Simulation summary

* HfTaCrN3 (space group C2/m, no. 12): MACE-MPA-0 (machine-learned potential) formation enthalpy -1.08 eV per atom
* lithium niobate-type MgTiO3, Ru replacing Ti, site fraction 1/8: HSE06 calculated energy gap between occupied and unoccupied states 1.999 eV, net spin magnetic moment per cell 2 μ_B
* CaMgGa2Al (space group I-4m2), (100) surface, 8.5 Å film: r2SCAN+rVV10 E_surf 1.14 J/m²
* CaPd4Au8 (space group C2/m, no. 12), neutral native Au interstitial, 26-atom supercell, referenced to the pure elements: HSE06 (remark: doubtful: it includes the strain energy of another functional's geometry) E_form 1.53 eV
* HgZn4Se2Te3 (space group R3m): r2SCAN+SOC (remark: doubtful: it includes the strain energy of another functional's geometry) formation enthalpy -0.54 eV per atom
* Al (space group P4_132, no. 213): r2SCAN-L (remark: doubtful) density of states within about 0.4 eV of the Fermi energy 0.390 states/eV per atom
* K2FeO6I (space group Fm-3m), neutral Fe vacancy, 40-atom cell: r2SCANh (remark: not the ground state; doubtful) calculated maximum gap around the Fermi energy 1.107 eV
* CaScCu2Ga2 (space group P-3m1), neutral Cu vacancy, 36-atom cell, from the pure elements: PET-MAD-S 1.6 (machine-learned potential) E_form 1.20 eV
* Sc4FeRuPd2 (space group P4/mmm, no. 123): PBEsol volume 16.2 A^3/atom
* CoAl2 (space group Fm-3m, no. 225): r²SCAN volume 14.7 A^3/atom
* BaLaNO (space group Pmc2_1, no. 26), neutral native N interstitial, 32-site supercell: r2SCAN+D3(BJ)-ATM (remark: doubtful: it relaxed to a cell whose proportions differ from the given one's by over 8%) net spin magnetic moment per cell 1 μ_B, max. atomic spin moment ms 0.182 μ_B
* CuAl2O4 (space group I41/amd), Cd substituting for Cu, 1 in 4: SCAN+rVV10 (remark: doubtful: it includes the strain energy of another functional's geometry) ΔE_sub -1.34 eV
* Na3Ca2TaO6 (space group Fddd, no. 70): HSE12s calculated maximum gap around the Fermi energy 6.204 eV, calculated energy gap between occupied and unoccupied states 6.204 eV
* AuCu2Zn (space group Pmmm, no. 47), (110) face, 8.7 Å slab: PBEsol E_surf 1.21 J/m²
* TiNiGe2 (space group P4/nmm, no. 129), (100) face, 5.5 Å slab: HSE06 (remark: doubtful: it includes the strain energy of another functional's geometry) E_surf 1.85 J/m²
* Ir2ZnAl (space group Fm-3m, no. 225), (110) face, 12.7 Å slab: r²SCAN vacuum work function 5.03 eV